Within DFT-r2SCAN, LiMgPtSn [F-43m] is found to have a calculated band-gap energy of 0.0 eV. Within DFT-r2SCAN, NaPt2Zn3 [P6/mmm] is found to have a shear modulus μ of 42 GPa and a modulus of elasticity of 110 GPa. Within DFT-r2SCAN, TiFe4Co5 [P4/m] is found to have a magnetic moment of 2.0 Bohr magnetons per atom. Within DFT-r2SCAN, TaNiP [P-62m] is found to have a crystal density of 11.66 g cm⁻³, an E_hull (compound itself excluded from the hull) of 73 meV/atom, an E_coh of 6.07 eV/atom and a density of states at the Fermi energy of 0.44 per eV per atom.